Q: What does BEEF-vdW give for Ba2RhNbO6 (Fm-3m, No. 225) (compare: elements)?
A: The BEEF-vdW formation energy is -2.428 eV atom⁻¹ and the σ(ΔEf) over the BEEF-vdW ensemble is 0.296 eV atom⁻¹.

Task: estimate the DFT-PBE result for NiMn2O5 (P-1, No. 2).
Answer: magnetization M 0.12 μB per atom

Task: estimate the DFT-r2SCAN result for GdC6 (R-3m).
Answer: largest atomic magnetic moment 7.02 μ_B, μ0M 0.00 T, unsigned degree of spin polarisation at EF 0.0 % and E(lowest non-FM order) − E(FM) -27 meV per magnetic atom

Q: What does r²SCAN+rVV10 give for CuAu-I ordered InGaAs2 (P-4m2, No. 115)?
A: The average volume per atom is 25.2 Å^3/atom.

Task: estimate the r²SCAN+D4 result for BiHgO3 (R3).
Answer: ρ 10.29 g cm⁻³ and decomposition energy ΔEd (compound minus competing phases) 84 meV atom⁻¹

Q: What does r²SCAN+rVV10 give for Cs3Co2I9 (P63/mmc) (no spin)?
A: The average volume per atom is 38.2 Å^3/atom.

Q: What does r²SCAN+rVV10 give for RbAlGe2O6 (C2, No. 5)?
A: The average volume per atom is 16.9 Å^3/atom.

Q: What does DFT-r2SCAN give for Ba2CuIrO6 (I4/mmm, No. 139)?
A: The ρ is 7.84 g cm⁻³, the atomization energy per atom is 5.01 eV atom⁻¹ and the D(EF) is 0.12 per eV per atom.

Task: estimate the r²SCAN+rVV10 result for RbTaBr6 (R-3, No. 148).
Answer: average volume per atom 31.7 Å^3/atom

Q: What does DFT-PBE give for TaCr2 (Fd-3m)?
A: The G is 82 GPa and the Young's modulus of elasticity is 222 GPa.

Q: What does r²SCAN+U give for KRuWO6 (Ima2, No. 46)?
A: The largest atomic magnetic moment is 1.41 μ_B, the μ0M is 0.00 T and the E(lowest non-FM order) − E(FM) is -33 meV per magnetic atom.

Task: estimate the DFT-r2SCAN result for Tl3MnFeS4 (C2, No. 5).
Answer: magnetization M 0.00 μB per atom